With r2SCAN+rVV10, we obtain for Sb substituting for Se (SbSe) in cristobalite-like germanium diselenide (space group I-42d) a distance from the Sb atom to its nearest neighbour, Ge (charge +1) of 2.70 Å, a displacement of the Sb atom from the lattice site (charge +1) of 0.94 Å, a distance from the Sb atom to its nearest neighbour, Ge (charge 0) of 2.63 Å, a displacement of the Sb atom from the lattice site (charge 0) of 0.48 Å, a distance from the Sb atom to its nearest neighbour, Ge (charge -1) of 2.55 Å and a displacement of the Sb atom from the lattice site (charge -1) of 0.36 Å.